DFT results

Within LDA, a zinc dopant on a platinum site (Zn$_{\mathrm{Pt}}$) in L12 Cu$_{3}$Pt (1/8 substitution) (remark: doubtful: it includes the strain energy of another functional's geometry) is found to have a substitution energy E$_{sub}$ of -0.1 eV.

Within PBEsol, Mn substituting for Ti in ZrTiN2 (space group P4/mmm) (1 in 8) (remark: doubtful) is found to have a substitution energy E$_{sub}$ of 3.2 eV.

Within PET-MAD-S 1.6 (machine-learned potential), a chlorine dopant on a sulfur site (Cl$_{\mathrm{S}}$) (next to 3 Sn) in trigonal SnTiS$_{2}$Te$_{2}$ (space group P3m1) (1/8 substitution) (remark: doubtful: it includes the strain energy of another functional's geometry) is found to have a substitution energy E$_{sub}$ of -0.1 eV.

Within r2SCAN+rVV10, In substituting for Si in MgZnSiO4 (space group Imma) (1 in 8) (remark: doubtful: it includes the strain energy of another functional's geometry) is found to have a substitution energy E$_{sub}$ of 4.5 eV.

Within PBE+D3(BJ), an antimony dopant on a tungsten site (Sb$_{\mathrm{W}}$) (site 2 of 2) in monoclinic Mo$_{2}$W$_{2}$S$_{7}$Se (space group Cm) (1/4 substitution) is found to have a substitution energy E$_{sub}$ of 5.3 eV.

Within PET-OMat-S (machine-learned potential), a silver dopant on a copper site (Ag$_{\mathrm{Cu}}$) in tetragonal Al$_{4}$ZnCu (space group I422) (1/4 substitution) is found to have a substitution energy E$_{sub}$ of 0.6 eV.

Within RPBE, a lead dopant on a strontium site (Pb$_{\mathrm{Sr}}$) in cubic TiSrO$_{3}$ (1/8 substitution) (remark: doubtful: it includes the strain energy of another functional's geometry) is found to have a substitution energy E$_{sub}$ of 4.0 eV.

Within PBEsol, a copper dopant on a zinc site (Cu$_{\mathrm{Zn}}$) in orthorhombic Zn$_{2}$CdO$_{3}$ (space group Imm2) (1/10 substitution) is found to have a substitution energy E$_{sub}$ of 2.6 eV.

A zinc dopant on an aluminum site (Zn$_{\mathrm{Al}}$) (site 3 of 5) in rhombohedral Al$_{5}$CuNi (space group R3m) (1/20 substitution) was studied in PBE (remark: doubtful: it includes the strain energy of another functional's geometry), where its substitution energy E$_{sub}$ equals 0.1 eV.

A tantalum dopant on a titanium site (Ta$_{\mathrm{Ti}}$) (site 3 of 3) in monoclinic Ti$_{3}$HfBe$_{4}$Si$_{4}$ (space group P2/m) (1/6 substitution) was studied in PBE (remark: doubtful: it includes the strain energy of another functional's geometry), where its substitution energy E$_{sub}$ equals 0.6 eV.

Within MACE-MPA-0 (machine-learned potential), a nitrogen dopant on a carbon site (N$_{\mathrm{C}}$) in cubic Ge$_{7}$C (space group P$\bar{4}$3m) (1/4 substitution) is found to have a substitution energy E$_{sub}$ of -0.5 eV.

A nitrogen dopant on an oxygen site (N$_{\mathrm{O}}$) (site 5 of 6) in trigonal ZnCdMgO$_{3}$ (space group P3m1) (1/18 substitution) was studied in PBE (remark: doubtful: it includes the strain energy of another functional's geometry), where its substitution energy E$_{sub}$ equals 4.6 eV.

A germanium dopant on an indium site (Ge$_{\mathrm{In}}$) in rhombohedral AlInPAs (space group R3m) (1/7 substitution) was studied in PET-OMat-S (machine-learned potential), where its substitution energy E$_{sub}$ equals 0.4 eV.

P substituting for S in CdZnSeS (space group Pmm2) (1 in 8) was studied in MACE-MPA-0+D3(BJ) (machine-learned potential), where its substitution energy E$_{sub}$ equals 1.6 eV.

Within MACE-MPA-0 (machine-learned potential), a carbon dopant on a nitrogen site (C$_{\mathrm{N}}$) (site 3 of 4) in orthorhombic NbTa$_{5}$N$_{6}$ (space group Pmm2) (1/12 substitution) is found to have a substitution energy E$_{sub}$ of 2.0 eV.

An arsenic dopant on a silicon site (As$_{\mathrm{Si}}$) (next to 1 Mo, 5 Pt and 2 Si) in orthorhombic Pt$_{2}$MoSi$_{3}$ (space group Pmc2$_{1}$) (1/12 substitution) was studied in PBEsol, where its substitution energy E$_{sub}$ equals 1.2 eV.

Within PET-OMat-S (machine-learned potential), an antimony dopant on a tellurium site (Sb$_{\mathrm{Te}}$) (site 3 of 3) in trigonal W$_{2}$SeTe$_{3}$ (space group P3m1) (1/12 substitution) (remark: doubtful: it includes the strain energy of another functional's geometry) is found to have a substitution energy E$_{sub}$ of 0.9 eV.

A tantalum dopant on a hafnium site (Ta$_{\mathrm{Hf}}$) in rhombohedral HfTiCN (space group R3m) (1/7 substitution) was studied in r2SCAN (remark: doubtful), where its substitution energy E$_{sub}$ equals 1.1 eV.

Si substituting for Al in ScAlN2 (space group C2/m) (under +1% of biaxial strain in the (001) plane ({311} on the underlying cubic axes), 1 in 8) was studied in PET-MAD-S 1.6 (machine-learned potential), where its substitution energy E$_{sub}$ equals 1.8 eV.

Within LDA, an oxygen dopant on a fluorine site (O$_{\mathrm{F}}$) in tetragonal CrCaF$_{4}$ (space group I4/mcm) (1/16 substitution) (remark: doubtful: it includes the strain energy of another functional's geometry) is found to have a substitution energy E$_{sub}$ of 0.7 eV.

Within PET-MAD-S 1.6 (machine-learned potential), Sc substituting for Hf in C14 HfAl2 (space group P63/mmc) (1 in 12) is found to have a substitution energy E$_{sub}$ of 0.1 eV.

Te substituting for As in SrAuAs (space group Cmcm) (under +3% of biaxial strain in the (10-10) plane (on the ordered crystal's own axes), 1 in 8) was studied in r2SCAN+D3(BJ) (remark: doubtful: it includes the strain energy of another functional's geometry), where its substitution energy E$_{sub}$ equals 0.1 eV.

Within r2SCAN, B substituting for C in Si5C (space group P3m1) (1 in 4) (remark: doubtful: it includes the strain energy of another functional's geometry) is found to have a substitution energy E$_{sub}$ of -0.9 eV.

Within PET-OMAD-S (machine-learned potential), a bismuth dopant on an osmium site (Bi$_{\mathrm{Os}}$) in rhombohedral OsLiO$_{3}$ (space group R$\bar{3}$c) (1/8 substitution) is found to have a substitution energy E$_{sub}$ of 0.9 eV.